DFT results

Dy2O3 [R-3c] | DFT (r2SCAN) (remark: 4f moments left out) | total magnetic moment per atom 0.0 Bohr magnetons per atom
titanite-type CaSi2O5, (100) surface | DFT (r2SCAN) | ionization potential (IP) 6.8 eV